Zn2Rh3Sb (11-20) surface in P-3m1, 8.7 Å thick film by WC (remark: doubtful: it includes the strain energy of another functional's geometry) → surface energy 1.55 J/m2
Ga3P2As in P63mc, Hg substituting for Ga (next to 1 As and 3 P), 1 in 24 by HSE (remark: doubtful: it includes the strain energy of another functional's geometry) → substitution energy 2.14 eV